DFT results

wurtzite InP (P63mc), +1.6% uniaxial strain along [1-100] by SevenNet-l3i5 (machine-learned potential) → energy relative to the unstrained cell 1.913 meV/atom, uniaxial stress, positive in tension 1.424 GPa
Ba₂CaWO₆ (#87), ε_biax = -1.2% in the (110) plane by PET-OMAD-S (machine-learned potential) → energy relative to the unstrained cell 3.442 meV/atom, mean in-plane stress, positive in tension -3.234 GPa
ordered NaBr₀.₂₅Cl₀.₇₅ (#221), (001) plane strained biaxially by +4.5%, remaining dimensions unchanged by DFT (PBE) → energy relative to the unstrained cell 12.47 meV/atom, mean in-plane stress, positive in tension 1.864 GPa
2H-WSe₂, uniaxial ε_[11̄00] = +1.6%, ε⊥ = 0 by GFN1-xTB (tight binding) → energy relative to the unstrained cell 2.649 meV/atom, uniaxial stress, positive in tension 2.737 GPa
LuVIn (#42), ε_biax = -1.5% in the (010) plane by MACE-MPA-0 (machine-learned potential) → energy relative to the unstrained cell 3.664 meV/atom, mean in-plane stress, positive in tension -1.832 GPa
wurtzite ZnS, (0001) plane strained biaxially by -2.4%, remaining dimensions unchanged by PET-OMat-S (machine-learned potential) → energy relative to the unstrained cell 12.71 meV/atom, mean in-plane stress, positive in tension -4.399 GPa
ordered Si₀.₅Ge₀.₅ (#166), ε_biax = -1% in the (112̄0) plane by DFT-LDA → energy relative to the unstrained cell 2.573 meV/atom, mean in-plane stress, positive in tension -2.022 GPa
M'-YTaO₄ (#13), +2% strain applied along the [010] axis by PET-OMat-S (machine-learned potential) → energy relative to the unstrained cell 1.424 meV/atom, uniaxial stress, positive in tension 1.664 GPa
Ga2TeSe (R3m), -2.25% biaxial strain in the (0001) plane, other dimensions held by MACE-MPA-0+D3(BJ) (machine-learned potential) → energy relative to the unstrained cell 8.403 meV/atom, mean in-plane stress, positive in tension -2.321 GPa
B2 NiAl (#221), ε_biax = +0.8% in the (110) plane by PET-MAD-S 1.6 (machine-learned potential) → energy relative to the unstrained cell 1.420 meV/atom, mean in-plane stress, positive in tension 2.411 GPa
HfTa₅C₆ (#12), shear strain of +2.25% between the [010] and [001] directions by SevenNet-0 (machine-learned potential) → energy relative to the unstrained cell 2.371 meV/atom, shear stress 2.950 GPa
BiSbTe₃ (#166), +3% strain applied along the [11̄00] axis by PET-OMAD-S+D3(BJ) (machine-learned potential) → energy relative to the unstrained cell 2.270 meV/atom, uniaxial stress, positive in tension 0.772 GPa
ordered Ge₀.₇₅Si₀.₂₅ (#156), shear strain of +6.75% between the [0001] and [112̄0] directions by PET-OMat-S (machine-learned potential) → energy relative to the unstrained cell 13.07 meV/atom, shear stress 2.723 GPa
Ni₆In₂BiSb (#25), (100) plane strained biaxially by +1%, remaining dimensions unchanged by PET-OMat-S (machine-learned potential) → energy relative to the unstrained cell 2.450 meV/atom, mean in-plane stress, positive in tension 2.364 GPa
rutile SnO2 (P42/mnm), +1.2% shear strain between [100] and [001] by PET-MAD-S 1.6 (machine-learned potential) → energy relative to the unstrained cell 0.528 meV/atom, shear stress 1.174 GPa
MgZn3O4 (P3m1), +0.8% biaxial strain in the (0001) plane by PET-OMat-S (machine-learned potential) → energy relative to the unstrained cell 1.018 meV/atom, mean in-plane stress, positive in tension 1.650 GPa